{"formula": "ZrNi2Cu", "sg": "I4/mmm", "xc": "DFT (PBEsol)", "mean atomic volume [Å3/atom]": 13.1}
{"formula": "mullite-type Bi2Fe4O9", "case": "As on the Bi site, substitution level 1/4", "xc": "hybrid DFT (HSE06)", "remark": "not the ground state", "calculated largest energy gap near the Fermi level [eV]": 2.736, "calculated energy gap between occupied and unoccupied states [eV]": 2.736, "total spin magnetic moment of the cell [μ_B]": 40, "maximum local spin moment [μ_B]": 4.257, "measured": "undoped Bi2Fe4O9 (Pbam): band gap 2.1 eV (approximate value)"}
{"formula": "MgAg6Al", "sg": "P-6m2", "xc": "DFT (LDA)", "remark": "doubtful", "DOS near EF (about ±0.4 eV) [states/eV per atom]": 0.311}
{"formula": "AsPTe3", "sg": "C2/m", "xc": "rVV10", "formation enthalpy [eV per atom]": 0.10}